First-principles data

r2SCAN predicts that AsInS [P2₁/m, no. 11] has a formation energy from the elements of -0.46 eV/atom.

r2SCAN+rVV10 predicts that SrK2S2 [P-3m1] has a formation energy from the elements of -1.69 eV/atom.

r2SCAN+rVV10 gives NbS₂Te₂W [P-6m2, no. 187] a formation energy from the elements of -0.68 eV/atom.

MACE-MPA-0 (machine-learned potential) gives Ag₂La₄O [I4/mmm, no. 139] a formation energy from the elements of -0.94 eV/atom.